Task: estimate the PBEsol result for ScWB2 (Amm2).
Answer: formation energy -0.60 eV/atom

Q: What does HSE06 give for tetragonal MoNiTi$_{2}$ (P4/mmm)?
A: The formation energy is -0.24 eV/atom.

Task: estimate the LDA result for monoclinic CdHg$_{2}$MnS$_{4}$ (Cm) (remark: not the ground state).
Answer: formation energy -0.44 eV/atom

Q: What does PBEsol give for W2SiGe3 (Amm2)?
A: The formation energy is -0.12 eV/atom.

Task: estimate the PBEsol result for orthorhombic SiWZr (Pnma).
Answer: formation energy -0.70 eV/atom

Q: What does AM05 give for monoclinic Bi$_{2}$S$_{3}$Sn$_{2}$Te$_{2}$ (Cm)?
A: The formation energy is -0.24 eV/atom.

Q: What does LDA give for tetragonal AuHfTi (P4/nmm)?
A: The formation energy is -0.29 eV/atom.

Q: What does r2SCAN+SOC give for trigonal N$_{3}$TaW$_{2}$ (P31m)?
A: The formation energy is -0.33 eV/atom.

Q: What does LDA give for cubic AlHfIrRu (F$\bar{4}$3m)?
A: The formation energy is -0.92 eV/atom.

Task: estimate the r²SCAN result for Ga4SnO8 (C2/m).
Answer: formation energy -2.03 eV/atom

Task: estimate the PET-OMAD-S (machine-learned potential) result for SrCaC4N4S4 (C2).
Answer: formation energy -0.45 eV/atom

Q: What does r²SCAN give for cubic Al$_{2}$AuPt (Fm$\bar{3}$m)?
A: The formation energy is -0.63 eV/atom.

Q: What does HSE06+D3(BJ) give for monoclinic Hf$_{3}$Se$_{6}$TaTe$_{2}$ (P2/m)?
A: The formation energy is -1.22 eV/atom.

Q: What does r2SCAN+D3(BJ) give for cubic AgCu$_{2}$Rh (Fm$\bar{3}$m)?
A: The formation energy is 0.13 eV/atom.

Task: estimate the PBEsol result for tetragonal Cd$_{3}$Mg$_{3}$O$_{8}$Zn$_{2}$ (P4mm).
Answer: formation energy -1.70 eV/atom

Q: What does PBEsol give for triclinic BrCaI$_{2}$K (P1)?
A: The formation energy is -1.84 eV/atom.